{"formula": "Pd2SiGe", "sg": "Pmc21", "case": "(010) surface, 18.5 Å film", "xc": "PBEsol", "surface energy per unit area [J m⁻²]": 1.76}